First-principles data

PBEsol run on Cd3SnTe4 (space group I-42m) (remark: without LO-TO splitting) finished: ω_max(Γ) = 145 cm-1
PET-OMat-S (machine-learned potential) run on PbSi5C6 (space group P-4m2) (remark: without LO-TO splitting) finished: ω_max(Γ) = 867 cm-1